monoclinic HfZr$_{2}$S$_{4}$Se$_{2}$ [#8] / DFT (LDA) / E$_{mix}$ (ref. Hf$_{3}$S$_{4}$Se$_{2}$ and Zr$_{3}$S$_{4}$Se$_{2}$, both P31m) 0.292 meV/atom